{"formula": "Mn2YBiO6", "sg": "R3", "case": "on the lattice of Mg2YBiO6", "xc": "r2SCAN+rVV10", "net spin moment [μ_B/atom]": 0.80}